Calculated properties

crystal & symmetry & theory & net magnetization [μ_B/atom] \\
\hline
orthorhombic Mn$_3$Rh$_4$Cu & Pmmm, orthorhombic & r2SCAN & 0.00 \\
MnIr4Ga3 & Pmmm & r2SCAN & 0.00 \\
tetragonal ScNi$_{15}$Ge$_4$ & P4/mmm, tetragonal & r2SCAN & 0.06 \\
tetragonal Ta$_4$CrMn$_3$ & P4/mmm, tetragonal & r2SCAN & 0.10 \\
tetragonal URhGa$_5$ & P4/mmm, tetragonal & r2SCAN & 0.00 \\
monoclinic Li$_4$AlOsO$_6$ & C2, monoclinic & r2SCAN & 0.00 \\
Ni9Sb2As & P4/mmm & r2SCAN & 0.08 \\
orthorhombic Ce$_2$PdS$_4$ & Fdd2, orthorhombic & r2SCAN & 0.00 \\
K2NpPuO6 & Fm-3m & r2SCAN & 0.00 \\
rhombohedral AgNi$_6$S$_8$ & R$\bar{3}$, rhombohedral & r2SCAN & 0.16 \\
NpAgLiCl6 & P-31c, #163 & r²SCAN+rVV10 & 0.00 \\
cubic LaY$_3$Co & Pm$\bar{3}$m, cubic & r2SCAN & 0.00 \\